First-principles data

| formula | symmetry | measured | method | result |
|---|---|---|---|---|
| KBiF4 | I41/amd, No. 141 | - | r2SCAN | crystal density 5.53 g/cc; energy relative to competing phases 29 meV atom⁻¹; cohesive energy E_c 3.85 eV atom⁻¹ |
| SrGa4 | I4/mmm | - | r2SCAN | crystal density 5.82 g/cc; energy relative to competing phases -52 meV atom⁻¹; cohesive energy E_c 3.11 eV atom⁻¹; DOS(E_F) 0.18 per eV per atom |
| LuCoGe3 | Cmmm, No. 65 | - | r2SCAN | crystal density 8.67 g/cc; energy relative to competing phases 19 meV atom⁻¹; cohesive energy E_c 4.57 eV atom⁻¹; DOS(E_F) 0.50 per eV per atom |
| LuAgTe2 | P3m1, No. 156 | density = 8.06 g/cm³ (trigonal, CuScS2 type, X-ray) | r2SCAN | crystal density 7.19 g/cc; energy relative to competing phases 26 meV atom⁻¹; cohesive energy E_c 3.91 eV atom⁻¹ |
| ZnO | P63mc | ZnO (hexagonal, P63mc): cohesive energy = 3.7563 eV per atom (0 K); ZnO (zincite, P63mc): density = 5.61 g/cm³ | r2SCAN | crystal density 5.70 g/cc; energy relative to competing phases -964 meV atom⁻¹; cohesive energy E_c 3.76 eV atom⁻¹ |
| NpAsSe | P21/m, No. 11 | - | r2SCAN | crystal density 9.15 g/cc; energy relative to competing phases -92 meV atom⁻¹; cohesive energy E_c 4.76 eV atom⁻¹; DOS(E_F) 0.06 per eV per atom |
| Rb2CF6 | P-421m | - | r2SCAN | crystal density 3.15 g/cc; energy relative to competing phases 23 meV atom⁻¹; cohesive energy E_c 3.97 eV atom⁻¹ |
| Th2PbN | P4/nmm, No. 129 | - | r2SCAN | crystal density 11.04 g/cc; energy relative to competing phases 8 meV atom⁻¹; cohesive energy E_c 6.00 eV atom⁻¹; DOS(E_F) 0.48 per eV per atom |
| Cu2ZrGeS4 | C2/m, No. 12 | - | r2SCAN | crystal density 4.50 g/cc; energy relative to competing phases 82 meV atom⁻¹ |
| PtIn6Ga2O8 | Fm-3m, No. 225 | - | r2SCAN | crystal density 7.58 g/cc; energy relative to competing phases -36 meV atom⁻¹; cohesive energy E_c 4.52 eV atom⁻¹ |
| BaLuPt2 | Pmmn, No. 59 | - | r2SCAN | crystal density 11.46 g/cc; energy relative to competing phases 87 meV atom⁻¹; cohesive energy E_c 5.48 eV atom⁻¹; DOS(E_F) 0.50 per eV per atom |
| BaPaOs2 | Fm-3m | - | r2SCAN | crystal density 14.07 g/cc; cohesive energy E_c 5.53 eV atom⁻¹; DOS(E_F) 0.593 per eV per atom |
| CsNO2 (cesium nitrite) | Cm, No. 8 | CsNO2 (cubic, Pm-3m): density = 3.5 g/cm³ | r²SCAN+rVV10 | crystal density 3.32 g/cc; energy relative to competing phases 32 meV atom⁻¹; cohesive energy E_c 3.84 eV atom⁻¹ |
| Dy3Cu4Ge4 | Immm | - | r2SCAN | crystal density 8.99 g/cc; energy relative to competing phases -26 meV atom⁻¹; DOS(E_F) 0.19 per eV per atom |
| Sr3AsN | Pnma | - | r²SCAN+rVV10 | crystal density 4.49 g/cc; cohesive energy E_c 3.88 eV atom⁻¹ |
| KLiBi2O6 | R3 | - | r2SCAN | crystal density 5.46 g/cc; energy relative to competing phases 29 meV atom⁻¹; cohesive energy E_c 3.69 eV atom⁻¹ |